* diamond cubic Si (space group Fd-3m, no. 227), (Se<sub>Si</sub>–V<sub>Si</sub>) defect complex, q = 0, S = 1, approx. C3v: DD-PBE0 on HSE06 geometries (remark: the ground state is unsure) integrated spin density summed over all Se sites 0.02 electrons, integrated spin density summed over all Si sites 1.98 electrons
* aqueous conversion of [Nb(O2)2(OH)(H2O)3] (distorted dodecahedral, singlet, ligand bound by 4 O) to [Nb(HO2)(O2)(OH)2(H2O)] (pentagonal bipyramidal, singlet, ligand bound by 3 O and 1 OH, protonated at coordinated O), balanced by liquid water; ligand, in any protonation state: peroxide: LC-ωPBE-D3(BJ)/SMD//B3LYP-D4 with no outer waters (remark: not checked against measurements) standard Gibbs energy change at 25 °C -2.3 kJ/mol